Calculated properties

Co4GaSe8 (space group F-43m) by r²SCAN -> cell volume per atom 19.5 Å³ per atom